Calculated properties

formula  space group  case  functional  me* [m0]
tetragonal bismuth ferrite  P4mm  under biaxial strain of +0.8% in the (001) plane  rev-vdW-DF2  1.83